Simulation summary

Q: What does r2SCAN meta-GGA give for an O atom (bonded to 1 In and 2 Ga; 3.96 Å from the defect) at interstitial H (charge -1; as a hydroxyl; nearest metals Ga at 2.3 Å, Ga at 2.4 Å, Ga at 3.0 Å, Ga at 3.0 Å and Ga at 3.1 Å) in low-density a-InGaZnO$_{4}$ (ρ = 5.53 g/cm³) (remark: such values missed their lab check; a learned potential made the glass; metals trap two of the electrons, and in HSE06 such forms are almost never as stable as charge +1; includes a lasting rearrangement of the glass)?
A: The ¹⁷O C_Q is 5.77 MHz and the η (EFG) is 0.48.